Zr2AuAl2 [P4/mbm], (100) surface, 16.4 Å film
functional: r²SCAN+SOC
electronic density of states near the Fermi level (within about 0.2 eV): 0.452 states/eV per atom

Ti6RhNi5 (100) surface [#12], thickness t = 12.7 Å
functional: PBEsol
electronic density of states near the Fermi level (within about 0.2 eV): 1.170 states/eV per atom

Ba2SrGa (110) surface [#123], thickness t = 8.7 Å
functional: PBEsol
electronic density of states near the Fermi level (within about 0.2 eV): 1.082 states/eV per atom

TeSe (010) surface [#19], thickness t = 13.1 Å
functional: PBEsol
remark: doubtful
electronic density of states near the Fermi level (within about 0.2 eV): 0.292 states/eV per atom

MgYPd4Sn2 (10-10) surface [#166], thickness t = 5.3 Å
functional: optPBE-vdW
electronic density of states near the Fermi level (within about 0.2 eV): 0.483 states/eV per atom

Ir3Co4 (11-20) surface [#166], thickness t = 3.9 Å
functional: r²SCAN
electronic density of states near the Fermi level (within about 0.2 eV): 0.983 states/eV per atom
spin polarization near EF: -40.58 %
largest local magnetic moment (spin contribution): 2.182 μ_B

NiBi2 (110) surface [#205], thickness t = 9.2 Å
functional: HISS
electronic density of states near the Fermi level (within about 0.2 eV): 0.387 states/eV per atom

RhPt8Al2 (001) surface [#12], thickness t = 17.7 Å
functional: r²SCAN+SOC
electronic density of states near the Fermi level (within about 0.2 eV): 0.812 states/eV per atom

dicalcium cuprate (100) surface [#71], thickness t = 6.5 Å
functional: LDA
electronic density of states near the Fermi level (within about 0.2 eV): 0.240 states/eV per atom

PdSn [P63/mmc], (10-10) surface, 10.6 Å film
functional: optB88-vdW
electronic density of states near the Fermi level (within about 0.2 eV): 0.493 states/eV per atom

Y3Sc2 (11-20) surface [#166], thickness t = 6.8 Å
functional: r²SCAN
electronic density of states near the Fermi level (within about 0.2 eV): 2.084 states/eV per atom

Ca3Pd2Ag [P4/mmm], (110) surface, 10.0 Å film
functional: optB86b-vdW
electronic density of states near the Fermi level (within about 0.2 eV): 0.317 states/eV per atom

Pd2AgSb, (110) film, film thickness ~9 Å, plane indexed on the ordered lattice, Cu replacing the outermost Ag atoms
functional: HSE06
remark: doubtful
electronic density of states near the Fermi level (within about 0.2 eV): 0.403 states/eV per atom

La3Ag2Zn (110) surface [#123], thickness t = 7.9 Å
functional: WC
electronic density of states near the Fermi level (within about 0.2 eV): 1.205 states/eV per atom

HfGa2 [Cmmm]
functional: PBEsol
electronic density of states near the Fermi level (within about 0.2 eV): 0.310 states/eV per atom

Ta4CN3 (11-20) surface [#187], thickness t = 5.9 Å
functional: vdW-DF2
remark: doubtful
electronic density of states near the Fermi level (within about 0.2 eV): 0.548 states/eV per atom

CuTeSe (001) surface [#198], thickness t = 12.6 Å
functional: PBEsol
electronic density of states near the Fermi level (within about 0.2 eV): 0.646 states/eV per atom

Mo4GaGeC2 (11-20) surface [#187], thickness t = 7.7 Å
functional: HSE06
electronic density of states near the Fermi level (within about 0.2 eV): 0.393 states/eV per atom

Ti2IrSi2 [P4/mbm], (100) surface, 12.2 Å film
functional: HSE06
electronic density of states near the Fermi level (within about 0.2 eV): 0.353 states/eV per atom

Nb8Pt (100) surface [#139], thickness t = 9.7 Å
functional: PBEsol
electronic density of states near the Fermi level (within about 0.2 eV): 1.221 states/eV per atom

ZrNbGa (100) surface [#129], thickness t = 5.7 Å
functional: r²SCAN+D3(BJ)-ATM
electronic density of states near the Fermi level (within about 0.2 eV): 1.058 states/eV per atom

CaRh2GaSi [#107]
functional: r²SCAN+D3(BJ)
electronic density of states near the Fermi level (within about 0.2 eV): 0.390 states/eV per atom

HfZrAuAg (110) surface [#99], thickness t = 9.8 Å
functional: r²SCAN
electronic density of states near the Fermi level (within about 0.2 eV): 0.657 states/eV per atom

TaMo6 [R-3]
functional: PBEsol
electronic density of states near the Fermi level (within about 0.2 eV): 0.520 states/eV per atom
G_Hill: 120.8 GPa
Hill-averaged Young's modulus: 315.5 GPa
elastic stiffness c11: 425.1 GPa
elastic stiffness c12: 183.2 GPa
elastic stiffness c13: 203.6 GPa

Sr3Au2Sn2 (001) surface [#12], thickness t = 15.1 Å
functional: optB88-vdW
electronic density of states near the Fermi level (within about 0.2 eV): 0.817 states/eV per atom

Pd5S2 [C2/c], (001) surface, 8.0 Å film
functional: r²SCAN
electronic density of states near the Fermi level (within about 0.2 eV): 0.489 states/eV per atom

ScCo6Ge4Si2 (10-11) surface [#191], thickness t = 3.7 Å
functional: HSE06
electronic density of states near the Fermi level (within about 0.2 eV): 0.350 states/eV per atom

ZrTaCoSi2 (100) surface [#119], thickness t = 3.8 Å
functional: HSE06
electronic density of states near the Fermi level (within about 0.2 eV): 0.348 states/eV per atom
spin polarization near EF: 10.47 %
largest local magnetic moment (spin contribution): 1.703 μ_B

Fe3PtNi3 (100) surface [#107], thickness t = 6.4 Å
functional: PBEsol
electronic density of states near the Fermi level (within about 0.2 eV): 1.066 states/eV per atom
spin polarization near EF: -60.99 %
largest local magnetic moment (spin contribution): 2.984 μ_B

PdAu4Ag4 (110) surface [#139], thickness t = 12.2 Å
functional: r²SCAN+SOC
electronic density of states near the Fermi level (within about 0.2 eV): 0.255 states/eV per atom

platinum
functional: PBEsol
electronic density of states near the Fermi level (within about 0.2 eV): 1.790 states/eV per atom
⟨vF⟩: 4.316 10⁵ m/s

Ta3WRu2, (101) film, thickness ≈ 9 Å, indexed as {310} in the underlying cubic cell, Co substituted for the outermost Ru
functional: N12
electronic density of states near the Fermi level (within about 0.2 eV): 0.992 states/eV per atom
largest local magnetic moment (spin contribution): 0.009 μ_B